First-principles data

the reaction CCCHO* → HCO* + C2* on Mo(110) was studied in harmonic transition-state theory on optB88-vdW//rev-vdW-DF2 (remark: the same calculation in rev-vdW-DF2 missed its lab check on barriers), where its log10 of the forward rate constant in s⁻¹ (200 °C) equals 4.9, its log10 of the forward rate constant in s⁻¹ (300 °C) equals 6.4, its log10 of the forward rate constant in s⁻¹ (400 °C) equals 7.5 and its log10 of the backward rate constant in s⁻¹ (300 °C, per site at unit coverages) equals 1.4. Within harmonic transition-state theory on RPBE//rev-vdW-DF2, the transfer of hfac from adsorbed Ru(hfac)(CO)2 to the Ru(0001) surface to leave adsorbed Ru(CO)2 (hfac: hexafluoroacetylacetonate) (remark: the saddle has no imaginary mode on a rigid slab; the barrier may be too low, as DFT didn't follow the whole path) is found to have a log10 of the forward rate constant in s⁻¹ (200 °C) of 7.4, a log10 of the forward rate constant in s⁻¹ (300 °C) of 8.4, a log10 of the forward rate constant in s⁻¹ (400 °C) of 9.1 and a log10 of the backward rate constant in s⁻¹ (300 °C, per site at unit coverages) of 9.6.